Calculated properties

We ran RPBE//rev-vdW-DF2 on the elementary step Ni(CH2CHCH2)2* → Ni(CH2CHCH2)(CH2CHCH)* + H* over Ni/Si-terminated NiSi(111) with 7.8 Ni adatoms per nm² (supercell area of 1.16 nm²) (remark: the barrier may be far too high, as the path may not begin at the reactant's lowest pose; a lower path, on which other bonds change too, may exist; it binds differently on the clean surface) and found that its ΔEa,app (covered − clean), with gas-phase reference states is -0.46 eV.

We ran RPBE//rev-vdW-DF2 on the reaction HCOOH* → HCO* + OH* on Ru(10-15) precovered with 1.2 dmpd per nm² (1.69 nm² cell, dmpd: 2,4-dimethylpentadienyl) (remark: the clean surface's cell may differ in width) and found that its ΔEa,app (covered − clean), with gas-phase reference states is 0.13 eV.